DFT results

When Ga2 Hf2 V1 Zn2 Zr1 [C222] is calculated with r²SCAN, the N(E) within ~0.4 eV of EF is 0.617 states/eV per atom, the ω_max(Γ) of the simulation cell is 241.9 1/cm and the ΔE_mix vs. I-4m2 HfZrZnGa and I-4m2 HfVZnGa is 26.83 meV per atom.